Computed values

With r2SCAN+rVV10//rev-vdW-DF2, we obtain for CHCHO(ads) on Mo(321) (remark: the same calculation in rev-vdW-DF2 missed its lab check) an E_f [CH4(g)/H2O(g)/H2(g) reference] of 0.80 eV.
Calculations on CH3C(O)NCH adsorbed on Ru(10-15) with rev-vdW-DF2 (remark: this method missed its lab check) yield a formation energy relative to CH4(g), NH3(g), H2O(g) and H2(g) of 2.35 eV.
Calculations on Rh(cyclo[CH2CHCHCHCHCH])(MeCp) adsorbed on Rh(211) with r2SCAN+rVV10//rev-vdW-DF2 (remark: the same calculation in rev-vdW-DF2 missed its lab check; a bond is so stretched that an adsorbate may be little more than its pieces; the slab's lower magnetic state isn't used) yield a ΔE_f (vs. Rh(s), CH4(g), H2(g)) of 9.35 eV.
Calculations on a single N-for-O substitution in amorphous-phase InGaZnO4 (O site, d(In–O) = 2.05, 2.06, 2.12 Å in the defect-free cell, E_F = E_CBM, chemical potentials from ½N2 and ½O2) with HISS (remark: a learned potential made the glass; not checked against measurements, and a related check on crystals missed; a single hole may be bound too weakly; one site in one model) yield an E_f (q = 0) of 4.67 eV.